Compound  Symmetry  Functional  Remark  Result
MgV2Se4  C2/m, No. 12  r²SCAN  -  magnetic moment 0.6 Bohr magnetons per atom
Sc4RhPt2  R-3m  r²SCAN  -  shortest Sc–Pt bond length 2.78 Å; shortest Sc–Rh bond length 2.81 Å
TaNiRhZn  I-4m2, No. 119  r²SCAN  metallic, and in good metals electrons carry most of the heat  B/G 3.18; compressional wave velocity 5.05 km s⁻¹; v_t 2.38 km s⁻¹; v_m 2.68 km s⁻¹; Debye characteristic temperature 333 K; minimum phonon thermal conductivity 0.95 W/m·K
TaNb3Se2  C2/m, No. 12  r²SCAN  -  single-crystal elastic constant C44 67.2 GPa; single-crystal elastic constant C55 46.9 GPa; single-crystal elastic constant C66 68.8 GPa; single-crystal elastic constant C15 -4.7 GPa; single-crystal elastic constant C25 -1.4 GPa; single-crystal elastic constant C35 -6.5 GPa
Pt2TiSi  Cmcm, No. 63  r²SCAN  -  unscreened intraband plasma energy 3.35 eV; lowest bare plasma energy over all polarisations 2.63 eV; ħω of the lowest plasmon 19.65 eV; solar-weighted absorptance of an optically thick sample 46 %; daylight transmission at 10 nm thickness 16 %; energy width ΔE of the hyperbolic window 0.00 eV
Ta5Te8  C2/m, No. 12  r2SCAN+rVV10  -  enthalpy of formation -0.4 eV/atom
Ti6CrSb2  P-62m, No. 189  r²SCAN  -  density of states at the Fermi level with spin-orbit coupling 0.72 per eV per atom
TiSn  Pnma, No. 62  r²SCAN  -  reflectivity for light of wavelength 450 nm 40 %; reflectivity for light of wavelength 550 nm 41 %; reflectivity for light of wavelength 633 nm 46 %; reflectivity for light of wavelength 650 nm 48 %
Sr2Pd4GaSi3  P-4m2  r²SCAN  -  interband part of Im ε(ω) at a photon energy of 0.5 eV 84; interband part of Im ε(ω) at a photon energy of 0.75 eV 52; interband part of Im ε(ω) at a photon energy of 1 eV 36; interband part of Im ε(ω) at a photon energy of 1.25 eV 22; interband part of Im ε(ω) at a photon energy of 1.5 eV 17; interband part of Im ε(ω) at a photon energy of 2 eV 12
InZr4Te8  R-3m, No. 166  r2SCAN+rVV10  -  K_0 24 GPa
HfTiSn  P4/nmm  r²SCAN  -  Bader partial charge averaged over Hf sites 1.21 e; Bader partial charge averaged over Ti sites 0.78 e; Bader partial charge averaged over Sn sites -1.99 e
SrRuIn4  Pmma, No. 51  r²SCAN  -  Bader partial charge averaged over Sr sites 1.34 e; Bader partial charge averaged over Ru sites -0.97 e; Bader partial charge averaged over In sites -0.09 e
FrAuPo2  P4/mbm, No. 127  r²SCAN  -  r2SCAN E_g w/o SOC 0.80 eV
SrPdAgGa2  I-4m2  r²SCAN  -  average Bader volume per Sr atom 19.1 Å3; average Bader volume per Pd atom 23.6 Å3; average Bader volume per Ag atom 22.6 Å3; average Bader volume per Ga atom 19.7 Å3
Sc3Te2Se2  C2/m  r2SCAN+rVV10  -  calculated band gap 0.0 eV
CsUBS4  P21/m  r²SCAN  -  conduction-band effective mass 5.00 m_0